{"formula": "Ta3H2", "sg": "C2/m", "xc": "r2SCAN", "interband ε2 (3 eV)": 16, "interband ε2 (5 eV)": 16}
{"formula": "Ca₃AuO", "sg": "Pm3̄m", "xc": "r2SCAN", "interband ε2 (3 eV)": 3.6, "interband ε2 (5 eV)": 9.1}
{"formula": "Y₂CoIn", "sg": "P4/mmm", "xc": "r2SCAN", "interband ε2 (0.5 eV)": 19, "interband ε2 (0.75 eV)": 18, "interband ε2 (1 eV)": 21, "interband ε2 (1.25 eV)": 18, "interband ε2 (1.5 eV)": 15, "interband ε2 (2 eV)": 15}
{"formula": "Ni₃Al", "sg": "P6₃/mmc", "xc": "r2SCAN", "interband ε2 (0.5 eV)": 100, "interband ε2 (0.75 eV)": 77, "interband ε2 (1 eV)": 53, "interband ε2 (1.25 eV)": 44, "interband ε2 (1.5 eV)": 41, "interband ε2 (2 eV)": 21}
{"formula": "SrPd₂Si₂", "sg": "Fddd", "xc": "r2SCAN", "interband ε2 (3 eV)": 5.4, "interband ε2 (5 eV)": 6.3}
{"formula": "CuAl", "sg": "P2₁2₁2₁", "xc": "r2SCAN", "interband ε2 (0.5 eV)": 99, "interband ε2 (0.75 eV)": 82, "interband ε2 (1 eV)": 70, "interband ε2 (1.25 eV)": 66, "interband ε2 (1.5 eV)": 66, "interband ε2 (2 eV)": 42}
{"formula": "BaIr4As12", "sg": "Im-3", "xc": "r2SCAN", "interband ε2 (0.5 eV)": 32, "interband ε2 (0.75 eV)": 20, "interband ε2 (1 eV)": 12, "interband ε2 (1.25 eV)": 5.8, "interband ε2 (1.5 eV)": 3.5, "interband ε2 (2 eV)": 5.1}
{"formula": "ordered Hf₀.₅Zr₄.₅Al", "sg": "P4/mmm", "xc": "r2SCAN", "interband ε2 (0.5 eV)": 96, "interband ε2 (0.75 eV)": 72, "interband ε2 (1 eV)": 55, "interband ε2 (1.25 eV)": 43, "interband ε2 (1.5 eV)": 31, "interband ε2 (2 eV)": 22}
{"formula": "CuTi₆N₄", "sg": "Cmcm", "xc": "r2SCAN", "interband ε2 (3 eV)": 11, "interband ε2 (5 eV)": 6.8}
{"formula": "SrMgAl₂Ge₂", "sg": "P3̄m1", "xc": "r2SCAN", "interband ε2 (3 eV)": 15, "interband ε2 (5 eV)": 7.4}
{"formula": "Th2IrAs2", "sg": "P63/mmc", "xc": "r2SCAN", "interband ε2 (0.5 eV)": 8.2, "interband ε2 (0.75 eV)": 20, "interband ε2 (1 eV)": 31, "interband ε2 (1.25 eV)": 15, "interband ε2 (1.5 eV)": 9.8, "interband ε2 (2 eV)": 15}
{"formula": "Ba2Pd2Sn", "sg": "Immm", "xc": "r2SCAN", "interband ε2 (0.5 eV)": 35, "interband ε2 (0.75 eV)": 33, "interband ε2 (1 eV)": 24, "interband ε2 (1.25 eV)": 19, "interband ε2 (1.5 eV)": 11, "interband ε2 (2 eV)": 12}
{"formula": "La₄Bi₂PSe", "sg": "P2/m", "xc": "r²SCAN+rVV10", "interband ε2 (0.5 eV)": 1.1, "interband ε2 (0.75 eV)": 0.63, "interband ε2 (1 eV)": 2.0, "interband ε2 (1.25 eV)": 4.9, "interband ε2 (1.5 eV)": 7.5, "interband ε2 (2 eV)": 6.8}
{"formula": "Ni₅Se₈", "sg": "F4̄3m", "xc": "r2SCAN", "interband ε2 (0.5 eV)": 73, "interband ε2 (0.75 eV)": 38, "interband ε2 (1 eV)": 36, "interband ε2 (1.25 eV)": 31, "interband ε2 (1.5 eV)": 21, "interband ε2 (2 eV)": 16}
{"formula": "Mg₃TiIr₄", "sg": "P4/mmm", "xc": "r2SCAN", "interband ε2 (0.5 eV)": 38, "interband ε2 (0.75 eV)": 22, "interband ε2 (1 eV)": 17, "interband ε2 (1.25 eV)": 10, "interband ε2 (1.5 eV)": 9.8, "interband ε2 (2 eV)": 24}
{"formula": "Ca5Au2Ga2", "sg": "Cmce", "xc": "r2SCAN", "interband ε2 (0.5 eV)": 73, "interband ε2 (0.75 eV)": 35, "interband ε2 (1 eV)": 23, "interband ε2 (1.25 eV)": 18, "interband ε2 (1.5 eV)": 16, "interband ε2 (2 eV)": 14}